Y3Al4 (Immm) | r2SCAN meta-GGA | states at the Fermi level 0.48 per eV per atom